Simulation summary

CoMoNb2 (P4/mmm), uniaxially strained by +2.4% along [001] / PBEsol / minimum optical phonon frequency ω_min at the Γ point (imaginary modes negative): 111.7 cm⁻¹
Bi2PbZn (I-42d), lattice parameters set to ZnSnBi2 values / HSE06 / minimum optical phonon frequency ω_min at the Γ point (imaginary modes negative): 18.66 cm⁻¹
Ag2AlCa2 (Immm) / LDA / minimum optical phonon frequency ω_min at the Γ point (imaginary modes negative): 86.97 cm⁻¹
Sc2S2Te (Immm), +1.5% biaxial strain in the (100) plane / r2SCAN / minimum optical phonon frequency ω_min at the Γ point (imaginary modes negative): 54.86 cm⁻¹ / average high-frequency dielectric constant: 8.581 / long-wavelength refractive index n_∞ averaged over polarisation directions: 2.929
AlCuNiZr (P-3m1) / PBEsol / minimum optical phonon frequency ω_min at the Γ point (imaginary modes negative): 125.2 cm⁻¹ / ρ_ph(300 K) in the ab plane: 25.47 micro-ohm cm / c-axis electron-phonon resistivity at 300 K: 48.64 micro-ohm cm / EPC constant λ: 0.273 / electronic MFP λ_e (T = 300 K): 5.874 nm
CoZr2 (I4/mmm) / N12 / minimum optical phonon frequency ω_min at the Γ point (imaginary modes negative): 134.8 cm⁻¹
Hf4S5Te3 (Pm) / r²SCAN+D3(BJ) / minimum optical phonon frequency ω_min at the Γ point (imaginary modes negative): 17.35 cm⁻¹
wolframite-type ScTaO4 (P2/c), +2% uniaxial strain along [100], other dimensions held / PBEsol / minimum optical phonon frequency ω_min at the Γ point (imaginary modes negative): 109.3 cm⁻¹ / average high-frequency dielectric constant: 5.109 / long-wavelength refractive index n_∞ averaged over polarisation directions: 2.260
BaN2V (P4/nmm) / r2SCAN / minimum optical phonon frequency ω_min at the Γ point (imaginary modes negative): -153.8 cm⁻¹
NSnTi2 (R-3m), lattice parameters set to Ti2GeN values / r2SCAN / minimum optical phonon frequency ω_min at the Γ point (imaginary modes negative): 134.4 cm⁻¹
GeSiC (Imm2), +1.5% uniaxial strain along [100] / PBEsol / minimum optical phonon frequency ω_min at the Γ point (imaginary modes negative): 119.1 cm⁻¹
Cl6HfLi2 (R-3), under uniaxial strain of -3% in the [11-20] direction, other dimensions fixed / r²SCAN+D3(BJ) / minimum optical phonon frequency ω_min at the Γ point (imaginary modes negative): 92.71 cm⁻¹